DFT results

| formula | space group | theory | average net Bader charge per Cs atom [e] | average net Bader charge per Tl atom [e] | average net Bader charge per V atom [e] | average net Bader charge per I atom [e] |
|---|---|---|---|---|---|---|
| Cs2TlVI6 | C2/m | r2SCAN+U+rVV10 | 0.85 | 0.59 | 1.45 | -0.62 |